DFT results

(100)-oriented Ga3NAsSb surface (Imm2), 11.2 Å thin film / GGA-PBEsol / D(E) averaged from about 0.2 eV below to about 0.2 eV above EF 0.132 states/eV per atom
(010)-oriented Pt5Cu7 surface (C2/m), 4.0 Å thin film / r²SCAN / D(E) averaged from about 0.2 eV below to about 0.2 eV above EF 0.864 states/eV per atom
MgTm (Pm-3m), (110) surface, 5.4 Å film / PBEsol+SOC / D(E) averaged from about 0.2 eV below to about 0.2 eV above EF 5.034 states/eV per atom / max. atomic spin moment ms 1.044 Bohr magnetons / maximum on-site orbital magnetic moment (absolute value) 2.019 Bohr magnetons
(101)-oriented CaNi4Sn2 surface (I4/mcm), 8.1 Å thin film / HSEsol / D(E) averaged from about 0.2 eV below to about 0.2 eV above EF 0.388 states/eV per atom
Sc5SiS4 (I4/m), (110) surface, 11.6 Å film / r²SCAN / D(E) averaged from about 0.2 eV below to about 0.2 eV above EF 0.503 states/eV per atom
(10-10)-oriented Sc6PdSi2 surface (P-62m), 18.9 Å thin film / MS1 / D(E) averaged from about 0.2 eV below to about 0.2 eV above EF 1.275 states/eV per atom
(100)-oriented CaIrPtSi2 surface (P4/nmm), 6.1 Å thin film / MVS / D(E) averaged from about 0.2 eV below to about 0.2 eV above EF 0.460 states/eV per atom
Y6CSe5 (C2/m), (010) surface, 5.9 Å film / r²SCAN+SOC / D(E) averaged from about 0.2 eV below to about 0.2 eV above EF 0.651 states/eV per atom
NbW3S8 (Pm), sheet, 1 layer / v2-sregTM / D(E) averaged from about 0.2 eV below to about 0.2 eV above EF 0.287 states/eV per atom
(11-20)-oriented ordered ScTe0.5Se0.5 surface (P-6m2), 5.8 Å thin film / r²SCAN+SOC / D(E) averaged from about 0.2 eV below to about 0.2 eV above EF 0.682 states/eV per atom
TiNbPdZn (P4mm), (110) surface, 5.9 Å film / HISS+SOC / D(E) averaged from about 0.2 eV below to about 0.2 eV above EF 0.554 states/eV per atom
Hf4IrAu (P4/mmm) / DFT-LDA / D(E) averaged from about 0.2 eV below to about 0.2 eV above EF 0.533 states/eV per atom